Simulation summary

| compound | case | theory | remark | energy relative to the wurtzite phase [meV per formula unit] |
|---|---|---|---|---|
| layered hexagonal (held flat) AlN with Mg on 6.25% of the cation sites and compensating vacancies on 2.08% of the N sites | stress-free, one quasi-random Al45Mg3N47 cell | HSE06 on r2SCAN+rVV10 geometries | not checked against measurements | 154.4 |
| rock salt GaN with Be on 16.7% of the cation sites and Si on 16.7% of the cation sites | stress-free, one quasi-random Ga32Be8Si8N48 cell | DFT (LDA) | the same calculation in r2SCAN+rVV10 missed its lab check | 827.3 |